Task: estimate the HSE06 hybrid DFT result for a (11-20)-oriented Cd4HgS2Se3 surface (R3m) (4.2 Å thick).
Answer: ionization potential (IP) 6.3 eV